First-principles data

formula; space group; case; functional; remark; result; experimental value
FeCo3; No. 59; -; r2SCAN; -; "density of states within about 0.4 eV of the Fermi level 0.989 states/eV per atom; spin polarisation near the Fermi level -30.34 %; largest spin moment on one atom 2.766 μB"; -
Hf5Se9Te; P3m1; -; rev-vdW-DF2; -; density of states within about 0.4 eV of the Fermi level 0.170 states/eV per atom; -
ordered ScCo2Sn0.5Ge0.5; No. 129; -; PBEsol; -; "density of states within about 0.4 eV of the Fermi level 0.534 states/eV per atom; spin polarisation near the Fermi level 33.28 %; shear modulus (Hill average) 81.88 GPa; Young's modulus (Hill average) 210.9 GPa; elastic constant C11 282.2 GPa; elastic constant C12 91.98 GPa"; -
TiAg6Al5; No. 65; +1.5% equibiaxial strain in (001), other strain components zero; r2SCAN; -; "density of states within about 0.4 eV of the Fermi level 0.414 states/eV per atom; energy relative to the unstrained cell 5.202 meV/atom; mean in-plane stress, positive in tension 3.269 GPa"; -
Ni3Pd3AgBi; No. 38; FM; HISS; -; "density of states within about 0.4 eV of the Fermi level 0.279 states/eV per atom; spin polarisation near the Fermi level -0.73 %; largest spin moment on one atom 0.972 μB"; -
SbIr7; Fm-3m; -; LDA; -; density of states within about 0.4 eV of the Fermi level 0.755 states/eV per atom; -
La4Sc4Ge4CN; Cmmm; +0.8% uniaxial strain along [100]; SG4; -; density of states within about 0.4 eV of the Fermi level 0.504 states/eV per atom; -
Pt7Ag4; C2/m; -; OFR2; -; density of states within about 0.4 eV of the Fermi level 0.765 states/eV per atom; -
Ti5Ru6; No. 71; -; WC; -; density of states within about 0.4 eV of the Fermi level 0.716 states/eV per atom; -
CrTe; No. 119; -; PBEsol; not the ground state; "density of states within about 0.4 eV of the Fermi level 0.438 states/eV per atom; largest spin moment on one atom 3.557 μB"; CrTe (NiAs type, P63/mmc): ordered moment 2.45 μB (for Cr)
Sc4CoRh5Sn4; No. 6; -; r2SCAN; doubtful: the average over energy may be far from the value at the Fermi level itself, and can even change the other way; density of states within about 0.4 eV of the Fermi level 0.431 states/eV per atom; -
Ta5Nb3N8; Amm2; -; r2SCAN+SOC; -; density of states within about 0.4 eV of the Fermi level 0.164 states/eV per atom; -
Au8Zn2Al; No. 12; (100) in-plane biaxial strain of -3%; r2SCAN; -; "density of states within about 0.4 eV of the Fermi level 0.259 states/eV per atom; mean in-plane stress, positive in tension -2.956 GPa"; -
Ta2NbWCo8; No. 115; -; LDA; -; density of states within about 0.4 eV of the Fermi level 1.526 states/eV per atom; -
MgHf4TiNi6; No. 44; (001) in-plane biaxial strain of +1%; r2SCAN; -; "density of states within about 0.4 eV of the Fermi level 0.707 states/eV per atom; energy relative to the unstrained cell 1.701 meV/atom; mean in-plane stress, positive in tension 1.881 GPa"; -
Gd4SnPTe2; Imma; C2/m order with 46% unlike pairs; PBEsol; -; "density of states within about 0.4 eV of the Fermi level 1.866 states/eV per atom; spin polarisation near the Fermi level -82.26 %; largest spin moment on one atom 6.940 μB; energy relative to the P2/m order with 46% unlike pairs -0.094 meV/atom"; -
CoNiSi4; Pmmn; +3% biaxial strain in the (100) plane, other dimensions held; WC; -; "density of states within about 0.4 eV of the Fermi level 0.237 states/eV per atom; energy relative to the unstrained cell 27.61 meV/atom; mean in-plane stress, positive in tension 10.41 GPa"; -
Co2Sn3; No. 116; -; SCAN; -; density of states within about 0.4 eV of the Fermi level 0.504 states/eV per atom; -
Ni3PO7; No. 160; -; r2SCAN; "not the ground state; doubtful"; density of states within about 0.4 eV of the Fermi level 0.550 states/eV per atom; -
Fe2IrZn; Cmmm; spins 120° spiral; PBEsol; -; "density of states within about 0.4 eV of the Fermi level 1.086 states/eV per atom; largest spin moment on one atom 2.269 μB; energy relative to the parallel start 75.92 meV per Fe atom"; -
Sc3Hf2ZrRu3Ir3; No. 44; (010) in-plane biaxial strain of -0.75%; BEEF-vdW; -; density of states within about 0.4 eV of the Fermi level 0.339 states/eV per atom; -
La2FePdGe4; No. 38; NSP calculation; r2SCAN; -; "density of states within about 0.4 eV of the Fermi level 0.717 states/eV per atom; energy relative to the ferromagnetic start 387.5 meV per Fe atom"; -
ordered IrRhZnAl0.75In0.25; No. 111; -; LDA; doubtful; density of states within about 0.4 eV of the Fermi level 0.338 states/eV per atom; -
ZnAl2B6; No. 194; -; HSE06; -; density of states within about 0.4 eV of the Fermi level 0.091 states/eV per atom; -